r²SCAN gives the LiAgSn2F10·2H2O (-111) surface in #1 (remark: perhaps lowered by a distortion) a surface energy per unit area of 0.30 J m⁻².
r²SCAN gives the Pt2MoO7 (111) surface in #2 a surface energy per unit area of 1.17 J m⁻².
r²SCAN gives the (001) surface of SrO2 in P1 (remark: may be polar) a surface energy per unit area of 0.46 J m⁻².
r²SCAN gives the Sc2Ni3Si (0001) surface in #194 (spin-paired calculation) a surface energy per unit area of 1.95 J m⁻².